DFT results

rhombohedral Si2CGe (R3m, No. 160), neutral Si vacancy (4-fold site), 28-atom supercell
functional: LDA
average DOS within approximately ±0.4 eV of the Fermi level: 0.156 states/eV per atom

trigonal Ge5Si2C (11-20) surface (P3m1, No. 156), 7.5 Å thick
functional: LDA
mean nearest-neighbour (NN) spacing: 2.189 angstrom
slab thickness between the outermost nuclei: 6.621 angstrom
minimum distance between any two atoms: 1.780 angstrom

orthorhombic CoNi3B2 (Fmm2, No. 42)
functional: WC
average DOS within approximately ±0.2 eV of the Fermi level: 0.722 states/eV per atom
spin polarization P close to the Fermi level: -15.03 %
max. atomic spin moment m_s: 0.551 μB

anduoite (RuAs2), (1 0 0) face, 8.1 Å thick
functional: LDA
remark: doubtful: it includes the strain energy of another functional's geometry
surface energy: 2.44 J/m^2

rhombohedral ThPb (11-20) surface (R-3m, No. 166), 5.2 Å thick
functional: r2SCAN
work function Φ: 3.24 eV

hexagonal CaFeOS (P6_3mc, No. 186), neutral Fe vacancy, 32-atom supercell
functional: r2SCAN+rVV10
remark: not the ground state
average DOS within approximately ±0.4 eV of the Fermi level: 0.252 states/eV per atom
spin polarization P close to the Fermi level: -97.13 %
total spin moment m_s of the cell: 30 μB
max. atomic spin moment m_s: 3.269 μB

trigonal GeSi4C4Sn (P3m1, No. 156), B substituting for C (site 1 of 4), substituted fraction x = 1/12
functional: PBEsol
average DOS within approximately ±0.4 eV of the Fermi level: 0.078 states/eV per atom

InGaO3 (R-3), (0001) surface, 4.8 Å film
functional: PBEsol
remark: doubtful: it includes the strain energy of another functional's geometry
surface energy: 1.24 J/m^2